Compound	Space group	Case	Method	Bulk modulus [GPa]
Pd2NiPtSi2	P-4m2	1 + 1 superlattice	MACE-MPA-0 (machine-learned potential)	181